Simulation summary

Formula; Space group; Functional; Remark; Energy of mixing from BeCd3S4 and BeZn3S4 in the P-43m structure [meV/atom]
BeZnCd2S4; P-42m; r²SCAN; doubtful: the cell and its end members may not have kept one structure; 15.33